Computed values

| Crystal | Space group | Case | Method | Remark | Result |
|---|---|---|---|---|---|
| ZrSiO4 | I41/amd | Al on Si's site next to F on O's site, charge -1, spin 1/2, about Cs symmetry, nucleus: O with 1 Si at 1.61 Å and 2 Zr at 2.19 to 2.21 Å, 2.21 Å from the atom with the most spin, mean of 2 alike | DD-PBE0 on HSE06 geometries | the sign means little, as η is near 1 | eQV_zz/h at the ¹⁷O nucleus -2.72 MHz |
| otherwise clean Si(001)-2×1, with its top layer of Ge | - | band of the Ge-H stretch of GeH bonded to Ge and two Si (one mode per cell) at the reacting site after the step SiH2* → SiH* + H* (bridging neighbouring atoms of two dimers in one row (Ge and Ge)), 2.4 nm² cell | DFT (PBEsol) | the product may have lower forms | ⟨d⟩ of the stretching bonds 1.550 Å |
| Cu | Fm3̄m | pair of substitutional Mn and Si atoms on the Cu sublattice, 108-site supercell, 4.40 Å apart, on lattice sites 4.37 Å apart, sharing 2 host neighbours | PBEsol on rescaled r2SCAN geometries | the same calculation in r2SCAN missed its lab check on indium's pairs in Cu and Ag | binding energy Eb (positive values indicate an attractive interaction) 0.012 eV |
| reaction Ru(C6H6)(chd)* → Ru(cyclo[CCHCHCHCHCH])(chd)* + H* on Ru(0001) | - | chd: 1,3-cyclohexadiene | harmonic transition-state theory on r2SCAN+rVV10//rev-vdW-DF2 | the same calculation in rev-vdW-DF2 missed its lab check on barriers; an adsorbate's ring lies on the surface, and has nearly left its metal | lg(k_rev/s⁻¹) at 300 °C, site-normalised, unit coverages -15.8 |
| rock-salt MgO | - | titanium-gallium pair (TiMg–GaMg), charge 0, spin 1/2, about C2v symmetry, nucleus: O with 4 Mg at 1.90 to 2.15 Å and 1 Ti at 2.05 Å, 2.05 Å from the atom with the most spin, mean of 2 alike | HSE06 hybrid DFT | this charge is never the stable one | ¹⁷O isotropic hyperfine coupling constant 18.4 MHz; uniaxial hyperfine constant b of the oxygen-17 nucleus (A∥ = a + 2b) 3.02 MHz; eQV_zz/h at the ¹⁷O nucleus 3.00 MHz; electric field gradient asymmetry parameter 0.07; integrated spin magnetization in the atom's Voronoi volume 0.007 electrons; s contribution to the site's PAW-sphere spin magnetisation -0.002 electrons |
| zinc-blende ZnTe | - | indium-for-zinc substitution (InZn), charge +1, no free-carrier scattering | HSE06 (partly with r2SCAN force constants) + T-matrix and Boltzmann transport | the same calculation in r2SCAN missed its lab check on dopants that give free carriers; the defect's scattering is probably a little low; the change in the bonds probably reaches beyond the atoms calculated | lattice thermal conductivity κL (300 K, 1e17 defects/cm³) 17.9 W m⁻¹ K⁻¹; κ_lat(300 K) at a defect concentration of 1×10¹⁸ cm⁻³ 17.9 W m⁻¹ K⁻¹; phonon thermal conductivity at 300 K and a defect density of 1 × 10¹⁹ cm⁻³ 17.7 W m⁻¹ K⁻¹; kph (300 K, defect conc. 1e20 cm⁻³) 15.9 W m⁻¹ K⁻¹; lattice part of the thermal conductivity at 300 K with 1 × 10²¹ defects per cm³ 9.22 W m⁻¹ K⁻¹ |
| product complex of the vapor-phase ligand redistribution Mo(CH₃)₂F₄ + Al(CH₃)₃ → Mo(CH₃)₃F₃ + Al(CH₃)₂F | - | singlet | ωB97X-D3(BJ) | - | entropy minus the summed entropies of the isolated reactants, all at 1 bar and 298 K -201.1 J/(mol K); bond length d_F–Al of the additional bond between the two reacting species 1.80 Å; F–Al Mayer BO (additional inter-reactant bond) 0.58; q_Hirshfeld (first reactant fragment) 0.01 e |
| amorphous In-Ga-Zn-O (In:Ga:Zn = 1:1:2) | - | O atom (bonded to 2 Ga and 1 Zn; 3.70 Å from the defect) at an O vacancy with one H 3.1 Å away (charge -1; as H on metal; the missing O was bonded to 1 In, 1 Ga and 2 Zn; the metals nearest to the vacant site are In at 1.7 Å, In at 2.1 Å, Zn at 2.2 Å, Ga at 2.7 Å and Zn at 3.2 Å) | r2SCAN meta-GGA | not checked against measurements; a learned potential made the glass; metals trap two of the electrons, and in HSE06 such forms are almost never as stable as charge +1; includes a lasting rearrangement of the glass; without the cell's charged background, about 0.2 eV higher per unit of positive charge; with the core hole its sign may differ | initial-state O 1s core-level shift (CLS) from the mean O binding energy in the defect-free film 0.06 eV; initial-state ΔBE(O 1s) vs. the same atom without the defect 0.03 eV |
| additional iridium atom in the amorphous TiSi₂O₆ matrix | - | charge 0, mean over cells | HSE06 on r2SCAN geometries | not checked against measurements; a learned potential made the glass | barrier to diffuse 10 Å from its lowest-energy site 1.98 eV |
| gas-phase dissociation NbCl4(OtBu)⁺ → NbCl4⁺ + OtBu | - | - | ωB97M-V//ωB97X-D3(BJ) | not checked against measurements; the ion is at best metastable | dissociation energy (T = 0 K) 1.82 eV |
| bond-breaking step that turns adsorbed CH₂CC into adsorbed CHCC plus hydrogen adatom on Al/Ru-terminated RuAl(110) | - | - | r2SCAN+rVV10//rev-vdW-DF2 | the same calculation in rev-vdW-DF2 missed its lab check; the slab's lower magnetic state isn't used | barrier height from the adsorbed reactant to the transition state 0.41 eV |
| polar o-phase (Pca21) Hf₀.₅Zr₀.₅O₂ (111) layer between two grounded Rh (111) contacts | - | 6 cation planes thick, ordered alloy, fcc Rh strained to fit the film, abrupt single-domain model, polarization counted from cubic fluorite, with 1/2 O removed and 1/2 F added for each outermost cation at its top interface, at the top electrode | r2SCAN+rVV10 | this method missed its lab check; includes any change in the interface's bonding | change in electron Schottky barrier height on polarization reversal (P away from minus toward the electrode) -0.24 eV; effective charge-screening length l_eff -0.031 Å |
| clean (111) facet of bixbyite-structured In₂O₃ | - | F atom (bonded to 3 In of the surface) of reacted MoF6 (split into F5MoO (with O from the slab, on In) and F (on In)), coverage 0.56 per nm² | r2SCAN ΔSCF on r2SCAN+rVV10 geometries | not checked against measurements; other products may be lower | F 1s XPS chemical shift referenced to the F atom bonded to Mo in the free MoF₆ molecule -3.49 eV; initial-state contribution to the F 1s core-level shift relative to F bonded to Mo in gas-phase MoF₆ -2.20 eV; final-state relaxation contribution to the F 1s chemical shift from fluorine bonded to molybdenum in the free MoF₆ molecule -1.29 eV |
| luzonite-type Ga₀.₇₅Al₀.₂₅As | - | hydrogen in an interstitial position (Hᵢ), an ordered alloy | G0W0@r2SCAN + r2SCAN relaxation energies | a lower state may be missing; not converged with the cell's size; not checked against measurements | E(+/-) - E_VBM 0.99 eV |
| bare wurtzite ZnO(10-10) | - | ordered monolayer of the amine C8H19N (R-NH2 → RNH2*, R = octyl), 4.47 molecules per nm², 3 per cell | rev-vdW-DF2 | - | number of gauche defects in the tails 0 per cell; average number of bonds formed with the substrate 1 per molecule; average adsorbate–substrate bond length d(N–Zn) 2.10 Å |
| wurtzite AlN | P6₃mc | titanium-lithium pair (TiAl–LiAl), charge -2, spin 1/2, about Cs symmetry, nucleus: N with 2 Al at 1.82 Å, 1 Ti at 1.86 Å and 1 Li at 2.08 Å, 1.86 Å from the atom with the most spin | HSE06 hybrid DFT | - | integrated p spin density inside the atomic PAW sphere -0.023 electrons |
| a-InGaO (In:Ga = 1:2) | - | Ga atom (bonded to 4 O; 2.22 Å from the defect) at interstitial H (charge -1; as H on metal; nearest metals Ga at 1.6 Å, Ga at 2.2 Å, Ga at 2.6 Å, In at 2.8 Å and Ga at 3.1 Å) | HSE06 on r2SCAN geometries | such values missed their lab check; a learned potential made the glass; usually not the lowest form at this charge | ⁷¹Ga quadrupole coupling C_Q (eQV_zz/h) -30.0 MHz |
| gas-phase abstraction Rh(EtCp)(chd) + Br → Rh(cyclo[C(CHCH3)CHCHCHCH])(chd) + HBr | - | chd: 1,3-cyclohexadiene | ωB97X-D3(BJ) | - | r(C–H) of the reacting bond in the first reactant 1.10 Å; Mayer bond order of the reacting C-H bond in the first reactant 0.94; q_Hirshfeld(Rh) in the first reactant 0.33 e; Hirshfeld partial charge on C at the reaction center of the first reactant -0.07 e |
| HfO₂/SiO₂/strained-Si₀.₇₅Ge₀.₂₅(001) stack (Si in-plane lattice parameter) | - | O atom (bonded to 2 Si at 1.65 to 1.66 Å with an angle of 160°; 2.7 Å from the defect's centre; 2.4 Å into the amorphous SiO2 from the Si0.75Ge0.25/SiO2 interface at the channel's upper face) at a Si dangling bond (backed by one Ge, one O and one Si) with added OH (charge 0; 0.2 Å into the amorphous SiO2 from the Si0.75Ge0.25/SiO2 interface at the channel's upper face) in a stack | PBEsol ΔSCF on HSE06 geometries | atoms' shifts narrowly missed their lab check; one small model of the interface; the alloy is an ordered stand-in | O 1s core-level shift relative to the mean binding energy inside the defect-free amorphous SiO₂ on the channel's upper face 0.32 eV; initial-state effect on the O 1s core-level shift relative to the mean O 1s line of pristine amorphous SiO₂ on the channel's upper face 0.47 eV; O 1s shift, final-state (screening) part, relative to the mean line inside the defect-free amorphous SiO₂ on the upper face of the channel -0.15 eV |
| gaseous Hf(NH3) | - | name: amminehafnium | binary-encounter-Bethe (BEB) theory on Hartree-Fock orbitals with an ωB97M-V threshold | not checked against measurements | rate coefficient for ionization by electron impact (Maxwell–Boltzmann distribution, k_BT_e = 2 eV) 8.5e-15 m³/s; rate coefficient for ionization by electron impact (Maxwell–Boltzmann distribution, k_BT_e = 3 eV) 2.7e-14 m³/s; rate coefficient for ionization by electron impact (Maxwell–Boltzmann distribution, k_BT_e = 5 eV) 7.6e-14 m³/s; rate coefficient for ionization by electron impact (Maxwell–Boltzmann distribution, k_BT_e = 10 eV) 1.9e-13 m³/s |
| dissociation of adsorbed CH₃CH(CH₃)OH to adsorbed CH₃CH(CH₃)O and H on Ir(111) with 3.1 preadsorbed acetylacetonate ligands per nm² | - | 1.61 nm² cell, acac: acetylacetonate | RPBE//rev-vdW-DF2 | the layer has a lower arrangement that the search missed; the search may have missed a lower arrangement of the layer; it binds differently on the clean surface; the clean surface's cell may differ in width | TS energy shift, covered minus clean surface, gas-referenced 1.61 eV |
| h-BN | P6₃/mmc | boron-aluminum pair (BN–AlB), at the measured lattice, charge +3, spin 1/2, about Cs symmetry, nucleus: N with 4 B at 1.54 to 1.57 Å, 1.57 Å from the atom with the most spin | r2SCAN on HSE06 geometries | - | quadrupolar coupling constant CQ for nitrogen-14 1.12 MHz; integrated spin magnetization in the atom's Voronoi volume 0.022 electrons |
| B substituting for Si at the coincidence interface of tetragonal MoSi₂(110) with N-terminated TiN(111) | - | one solute atom per 0.71 nm², matched at 4:9 surface cells, rotated by 0.1°, TiN strained by 0.9% and 0.6% | DFT (PBEsol) | not checked against measurements; an idealized interface, with no sites tried inside the TiN; the solute relaxes over 1 Å off that site | segregation energy at the most stable site, relative to a substitutional site in bulk MoSi₂ (negative = favorable segregation) -0.65 eV |
| homogeneous gas-phase protolytic reaction between WBr₅ and HCOOH producing W(HCOO)Br₄ and HBr | - | - | PW6B95-D3(BJ)//ωB97X-D3(BJ) (ωB97X-V for some structures) | the same calculation in ωB97M-V missed its lab check on transition metals' reaction enthalpies; strong spin-orbit coupling is left out | enthalpy of reaction at 298 K -8.3 kJ/mol |